Computed values

r²SCAN+rVV10 gives the band of the Si-H stretch of SiH bonded to B and two Si (one mode per cell) at the reacting site after the step BH3(g) → BH2* + H* (at the two atoms of one dimer (bare Si and bare Ge)) on otherwise H-passivated Si(001)-(2×1) surface (cell area 2.4 nm²) (remark: not checked against measurements; this method's intensities are noisy on Si and Ge, and weak ones by twofold or more; the product may have lower forms) an integrated IR absorption intensity per cell, polarised along the surface normal of 8.8 km/mol.